According to HSE06, tetragonal AsBeNa (P4/nmm) has a heat of formation of -0.48 eV/atom.

At the PBEsol level, orthorhombic Al5Mo3Ni3Ti (Cmm2) (remark: doubtful: the cell and its end members may not have kept one structure) shows a Ti2MoNi–Al2MoNi mixing energy (P4/mmm endmembers as reference) of -9.186 meV per atom.

At the AM05 level, hexagonal close-packed aluminum shows a resistivity–mean free path product in the basal plane of 4.964 10⁻¹⁶ Ω m² and a (ρλ)_c of 4.394 10⁻¹⁶ Ω m².

At the r²SCAN level, tetragonal As2BaMoRu (I-4m2) shows a (ρλ)_c of 104.0 10⁻¹⁶ Ω m².

According to r²SCAN, orthorhombic FeLaMnSi2 (F222) (remark: doubtful) has an average volume per atom of 17.5 Å3/atom.

At the SevenNet-0 (machine-learned potential) level, Cs2ZnO2 (Ibam) shows a heat of formation of -1.25 eV/atom.

According to r²SCAN, tetragonal Cu3Mo3Rh2 (P-4m2) has an average volume per atom of 13.7 Å3/atom.

According to r²SCAN, orthorhombic CRu2 (Pnnm) has a lowest zone-centre optic mode frequency (negative when imaginary) of 102.5 cm^-1.

According to PBEsol, frohbergite (iron ditelluride) has a Debye temperature derived from elastic moduli of 374.4 K.

At the HSE06 level, SrMgZnGa2 (I-4m2) (at 3 GPa) shows an average volume per atom of 21.2 Å3/atom.

At the LDA level, epsilon-dititanium nitride (P42/mnm) (-3% (110) biaxial strain) shows a lowest zone-centre optic mode frequency (negative when imaginary) of 46.91 cm^-1.

According to r²SCAN, hexagonal LuMgZn (P-62m) (at the lattice parameters of MgLaZn) (remark: without LO-TO splitting) has a top zone-centre optical mode of 230 cm^-1.

At the r²SCAN level, cubic ordered Ni2Sn0.5Si0.5O4 (F-43m) shows an average volume per atom of 10.2 Å3/atom.

At the HSE06 level, tetragonal Ta2Si (ditantalum silicide) (I4/mcm) (ε_[100] = +1.2%, uniaxial) shows a D(E) averaged from about 0.2 eV below to about 0.2 eV above E_F of 0.380 states/eV per atom, a strain energy of 1.486 meV per atom and an applied uniaxial stress (σ > 0 for tension) of 2.763 GPa.

At the rev-vdW-DF2 level, tetragonal PbTiO3 (P4mm) (-1% uniaxial strain along [100]) shows a computed band gap of 1.82 eV.

At the LDA level, orthorhombic ordered Hf0.5Ti0.5Ge2 (Amm2) shows a computed band gap of 0.00 eV.

According to PBEsol, BiSeO (I4/mmm) (-1% uniaxial strain along [001]) (remark: without LO-TO splitting) has a top zone-centre optical mode of 391 cm^-1.

At the rVV10 level, trigonal Nb3S5Se5Sn2 (P3m1) (remark: without LO-TO splitting) shows a top zone-centre optical mode of 340 cm^-1.

According to rVV10, trigonal MoS3SeTa (P3m1) has a D(E) averaged from about 0.2 eV below to about 0.2 eV above E_F of 0.446 states/eV per atom.

According to PBEsol, rhombohedral InNZr2 (R3m) has a Debye temperature derived from elastic moduli of 430.5 K.

According to mBEEF, monoclinic Al2N4ScY (P2/m) (+1.2% (001) biaxial strain) has a strain energy of 4.606 meV per atom and a mean in-plane normal stress in the tension-positive convention of 6.030 GPa.

According to MS1, tetragonal HfO8Si2Th (I-4m2) has an average electron effective mass of 1.90 m0.

According to r²SCAN, tetragonal Al3PSb2 (I-4m2) (pressure: 6 GPa) has an average volume per atom of 24.2 Å3/atom.

At the r²SCAN level, trigonal Cd5MgS6 (P3m1) (remark: without LO-TO splitting) shows a top zone-centre optical mode of 369 cm^-1.

At the MACE-MPA-0 (machine-learned potential) level, monoclinic Fe3Mn2 (C2/m) shows a heat of formation of 0.06 eV/atom.

At the r²SCAN level, hexagonal Rh2YZn3 (P6/mmm) shows a D(E) averaged from about 0.2 eV below to about 0.2 eV above E_F of 0.508 states/eV per atom, a direction-averaged Drude plasma frequency of 4.921 eV, a basal-plane Drude plasma energy ħω_p of 4.241 eV, an unscreened plasma frequency along c of 6.055 eV, an orientation-averaged ρλ product of 12.30 10⁻¹⁶ Ω m² and a resistivity–mean free path product in the basal plane of 15.38 10⁻¹⁶ Ω m².

At the r²SCAN level, rhombohedral ordered In0.25Ga0.75Sb (R3m) (remark: without LO-TO splitting) shows a top zone-centre optical mode of 218 cm^-1.

According to PBEsol, rhombohedral Sc2Te3 (scandium(III) telluride) (R-3) has a heat of formation of -1.23 eV/atom.

At the HSEsol level, tetragonal Hf2Rh3Y (P4/mmm) shows a computed band gap of 0.00 eV.

At the GAM level, YV2Ga2 (I4/mmm) (remark: without LO-TO splitting) shows a top zone-centre optical mode of 289 cm^-1.

At the GW (G0W0 from HSE06) level, triclinic B3KS5 (P1) shows a computed band gap of 4.69 eV.

At the LDA level, RuAlCl6 (R-3m) (+1% uniaxial strain along [0001]) (remark: not the ground state) shows a magnetic moment of 0.00 Bohr magnetons per atom.